DFT-r2SCAN predicts that an H atom (neighbours Zn at 1.66 Å (which has 3 O), Ga at 1.72 Å (4 O); nearest O at 2.44 and 2.50 Å) at an O vacancy holding one H (charge -1; as H on metal; the missing O was bonded to 1 In, 1 Ga and 1 Zn; nearest metals Zn at 1.5 Å, Ga at 2.0 Å, In at 2.8 Å, In at 3.2 Å and Ga at 3.3 Å) in a-InGaZnO4 obtained at a quenching rate of 270 K ps⁻¹ (remark: such values missed their lab check, which had only other elements; a learned potential made the glass; it may ionize in a larger cell; metals trap two of the electrons, and in HSE06 such forms are almost never as stable as charge +1) has a quadrupole coupling C_Q of ²H of 0.085 MHz and a field-gradient asymmetry η of 0.12.